| formula | method | remark | top zone-centre optical mode [cm⁻¹] |
|---|---|---|---|
| B1 cerium monotelluride | MACE-MPA-0 (machine-learned potential) | without LO-TO splitting | 147 |